Calculated properties

According to r2SCAN, the (111) surface plane of NbW9 (space group P4/mmm, tetragonal) has a surface energy of 3.60 J/m2.

At the LDA level, the (111) surface plane of HoCoNi2B2 (space group Cmmm, orthorhombic) (no spin) shows a surface energy of 2.42 J/m2.